Calculated properties

Q: What does HSE06 ΔSCF on r²SCAN+rVV10 geometries give for a surface Si atom (bonded to 3 Si, and to In of the adsorbate; 0.3 Å below the adsorbate-free surface's top heavy atom; one of 2 alike) beside reacted InMe3 (split into CH3In (on Si) and 2 × CH3 (on Si)) on bare Si(100) in the p(2×2) buckled-dimer reconstruction (coverage 0.85 per nm²) (remark: its lab check passed, but had no case like this; other products may be lower)?
A: The core-level Si 2p3/2 binding energy (from the vacuum level of the adsorbate-free surface, calibrated to one measured line) is 104.15 eV and the core-level Si 2p3/2 binding-energy shift (relative to the substrate's own line) is -0.14 eV.